Task: estimate the DFT (r2SCAN) result for a dilute Mn solute in YGa2 (P6/mmm).
Answer: ΔH_sol(Mn on Y site) 0.97 eV, enthalpy of solution of Mn substituting for Y at the solubility limit 1.52 eV, Mn_Y defect relaxation volume ΔV_rel -5.0 Å³ and E_b(Mn_Y–vacancy) 0.26 eV